W$_{16}$Mo$_{15}$Ru in Cm, no. 8 was studied in r²SCAN, where its shear modulus equals 138 GPa and its Young's modulus equals 359 GPa. RbMnCoAs$_{2}$ in I$\bar{4}$m2, no. 119 was studied in r²SCAN, where its shear modulus equals 21 GPa and its Young's modulus equals 52 GPa. Within GGA-PBEsol, MgB$_{2}$C$_{2}$ in Pbcn, no. 60 is found to have a shear modulus of 106 GPa and a Young's modulus of 260 GPa. Within r2SCAN+rVV10, KGaHf$_{2}$O$_{6}$ in Cmcm, no. 63 is found to have a shear modulus of 37 GPa and a Young's modulus of 94 GPa.